{"compound": "gas-phase dissociation MgCl(NEtMe)⁻ → MgCl + NEtMe⁻", "method": "ωB97M-V//ωB97X-D3(BJ)", "remark": "not checked against measurements", "ΔE_diss(0 K) [eV]": 2.94}
{"compound": "gas-phase dissociation Ru(vtms)(CO)4⁺ → Ru(CO)4 + SiMe3(vinyl)⁺", "system": "vtms: vinyltrimethylsilane", "method": "ωB97M-V//ωB97X-D3(BJ)", "remark": "not checked against measurements", "ΔE_diss(0 K) [eV]": 3.26}
{"compound": "gas-phase dissociation Co(CO)2(NO)(SMe2)⁻ (in loosely held pieces) → Co(CO)2(SMe2) + NO⁻", "method": "ωB97M-V//ωB97X-D3(BJ)", "remark": "not checked against measurements; spin-contaminated", "ΔE_diss(0 K) [eV]": 2.37}
{"compound": "bond cleavage in isolated W(PF3)4⁻ giving W(PF3)3⁻ + PF3", "method": "ωB97M-V//ωB97X-D3(BJ)", "remark": "not checked against measurements", "ΔE_diss(0 K) [eV]": 2.11}
{"compound": "gas-phase dissociation Se(NEt2)(OH)⁺ → Se(NEt2)⁺ + OH", "method": "ωB97M-V//ωB97X-D3(BJ)", "remark": "not checked against measurements; the ion is at best metastable", "ΔE_diss(0 K) [eV]": 2.50}
{"compound": "gas-phase dissociation PMe2(tBu)⁺ → PMe2 + tBu⁺", "method": "ωB97M-V//ωB97X-D3(BJ)", "remark": "not checked against measurements", "ΔE_diss(0 K) [eV]": 1.90}
{"compound": "NiPr2⁻ loss from PCl2(NiPr2)⁻ to form PCl2 in the gas phase", "method": "ωB97M-V//ωB97X-D3(BJ)", "remark": "not checked against measurements", "ΔE_diss(0 K) [eV]": 3.17}
{"compound": "gas-phase dissociation MnCp(CO)(OH2)⁺ → MnCp(CO)⁺ + H2O", "method": "ωB97M-V//ωB97X-D3(BJ)", "remark": "not checked against measurements", "ΔE_diss(0 K) [eV]": 0.97}
{"compound": "the gas-phase dissociation Pd(OH)(dmap)⁺ → Pd(dmap) + OH⁺", "system": "dmap: 1-dimethylamino-2-propoxo", "method": "ωB97M-V//ωB97X-D3(BJ)", "remark": "not checked against measurements; the ion is at best metastable", "ΔE_diss(0 K) [eV]": 8.19}
{"compound": "the gas-phase dissociation RhCp(NCMe)⁺ (rearranged) → RhCp⁺ + MeCN", "system": "NCMe: acetonitrile", "method": "ωB97M-V//ωB97X-D3(BJ)", "remark": "not checked against measurements", "ΔE_diss(0 K) [eV]": 2.00}
{"compound": "gas-phase dissociation Sc(OH)(OEt)2⁺ → Sc(OH)(OEt)⁺ + OEt", "method": "ωB97M-V//ωB97X-D3(BJ)", "remark": "not checked against measurements; a structure keeps a stray imaginary mode", "ΔE_diss(0 K) [eV]": 1.77}
{"compound": "gas-phase dissociation Co(acac)(C4H6)⁺ → Co(acac)⁺ + 1,3-C4H6", "system": "acac: acetylacetonato, ligand: butadiene", "method": "ωB97M-V//ωB97X-D3(BJ)", "remark": "not checked against measurements; a ground state's spin is unsure", "ΔE_diss(0 K) [eV]": 2.00}
{"compound": "gas-phase dissociation Pd(OH)(hfac)⁺ → Pd(OH) + hfac⁺ (rearranged)", "system": "hfac: hexafluoroacetylacetonato", "method": "ωB97M-V//ωB97X-D3(BJ)", "remark": "not checked against measurements", "ΔE_diss(0 K) [eV]": 3.51}
{"compound": "gas-phase dissociation SnMe2(NMe2)⁺ → SnMe2 + NMe2⁺ (rearranged)", "method": "ωB97M-V//ωB97X-D3(BJ)", "remark": "not checked against measurements", "ΔE_diss(0 K) [eV]": 1.28}
{"compound": "the gas-phase dissociation CoCp(CO)(CNMe)⁺ → CoCp(CO) + CNMe⁺", "system": "CNMe: methyl isocyanide", "method": "ωB97M-V//ωB97X-D3(BJ)", "remark": "not checked against measurements; the double hybrid and the other functionals disagree", "ΔE_diss(0 K) [eV]": 6.68}
{"compound": "the gas-phase dissociation Fe(CO)3(PF3)⁺ → Fe(CO)3⁺ + PF3", "method": "ωB97M-V//ωB97X-D3(BJ)", "remark": "not checked against measurements; far from the other functionals; a ground state's spin is unsure", "ΔE_diss(0 K) [eV]": 0.80}
{"compound": "the gas-phase dissociation Pd(OH)(Me-amd)⁺ → Pd(Me-amd)⁺ + OH", "system": "Me-amd: N,N'-dimethylacetamidinato", "method": "ωB97M-V//ωB97X-D3(BJ)", "remark": "not checked against measurements", "ΔE_diss(0 K) [eV]": 1.93}
{"compound": "gas-phase dissociation W(vtms)(CO)4⁺ (rearranged) → W(CO)4⁺ + SiMe3(vinyl)", "system": "vtms: vinyltrimethylsilane", "method": "ωB97M-V//ωB97X-D3(BJ)", "remark": "not checked against measurements; far from the other functionals", "ΔE_diss(0 K) [eV]": 2.94}
{"compound": "gas-phase dissociation InCp3⁺ → InCp2⁺ (rearranged) + Cp", "method": "ωB97M-V//ωB97X-D3(BJ)", "remark": "not checked against measurements", "ΔE_diss(0 K) [eV]": 0.83}
{"compound": "gas-phase dissociation W(O)Et4⁻ → WEt4⁻ (rearranged) + O", "method": "ωB97M-V//ωB97X-D3(BJ)", "remark": "not checked against measurements", "ΔE_diss(0 K) [eV]": 8.15}
{"compound": "gas-phase dissociation Zr(NMe2)3(SMe)⁻ → Zr(NMe2)2(SMe) + NMe2⁻", "method": "ωB97M-V//ωB97X-D3(BJ)", "remark": "not checked against measurements", "ΔE_diss(0 K) [eV]": 3.42}
{"compound": "gas-phase dissociation WCl5(OSiMe3)⁻ → WCl5⁻ + OSiMe3", "method": "ωB97M-V//ωB97X-D3(BJ)", "remark": "not checked against measurements; far from the other functionals", "ΔE_diss(0 K) [eV]": 3.82}
{"compound": "gas-phase dissociation CoCp(C4H6)⁻ (rearranged) → Co(C4H6)⁻ + Cp", "system": "ligand: butadiene", "method": "ωB97M-V//ωB97X-D3(BJ)", "remark": "not checked against measurements; the double hybrid and the other functionals disagree; a ground state's spin is unsure; spin-contaminated", "ΔE_diss(0 K) [eV]": 3.57}
{"compound": "gas-phase dissociation CoCp(CO)(CNMe)⁻ → CoCp(CO) + CNMe⁻ (as loosely held pieces)", "system": "CNMe: methyl isocyanide", "method": "ωB97M-V//ωB97X-D3(BJ)", "remark": "not checked against measurements; the double hybrid and the other functionals disagree; spin-contaminated", "ΔE_diss(0 K) [eV]": 1.58}